Simulation summary

Ta2Sb in P4/nmm
functional: r²SCAN+rVV10
energy per unit area required to peel a layer from the bulk: 37.1 meV/Å²
exfoliation energy without dispersion correction: 12.2 meV/Å²

Ge8Sb2Te11 in P-3m1
functional: r²SCAN+rVV10
energy per unit area required to peel a layer from the bulk: 20.2 meV/Å²
exfoliation energy without dispersion correction: 6.5 meV/Å²